DFT results

Compound & Symmetry & Theory & Magnetization M [μB per atom] \\
\hline
GaCrS2 & R3m & r2SCAN+rVV10 & 0.76 \\
Au3Cd14Na2 & R-3m & r2SCAN & 0.00 \\
aluminum selenide (Al2Se3) & Cc & PBE & 0.00 \\
NaLiMnO2 & I212121 & PBEsol & 0.00 \\